formula & space group & case & functional & Sn Mössbauer isomer shift with respect to CaSnO$_3$ or SnO$_2$ [mm/s] & QS(Sn) [mm/s] & tin electric field gradient (V$_{zz}$) [×10²¹ V/m²] & tin electric field gradient (EFG) asymmetry parameter \\
\hline
SnAg$_3$Ba$_3$ & No. 12 & Mössbauer hyperfine parameters of 119Sn & r²SCAN & 1.95 & -0.81 & 8.81 & 0.80 \\
Sn$_3$AuCa$_3$Ge$_2$ & No. 189 & Mössbauer hyperfine parameters of 119Sn & r²SCAN & 2.33 & 0.73 & -8.35 & 0.55 \\